{"compound": "triclinic Al4 W1", "space_group": "P1", "method": "v2-sregTM", "density of states within about 0.4 eV of the Fermi energy [states/eV per atom]": 0.325}
{"compound": "tetragonal Ge1 Ti2", "space_group": "P4/nmm", "method": "optB86b-vdW", "density of states within about 0.4 eV of the Fermi energy [states/eV per atom]": 0.923}
{"compound": "hexagonal Pt1 Te1", "space_group": "P6₃/mmc", "method": "PBEsol", "density of states within about 0.4 eV of the Fermi energy [states/eV per atom]": 0.539}
{"compound": "tetragonal Al4 Au1 Ga2 La1", "space_group": "P4/mmm", "system": "Ga-site Cd, sublattice concentration 1/8", "method": "HSE06", "density of states within about 0.4 eV of the Fermi energy [states/eV per atom]": 0.201}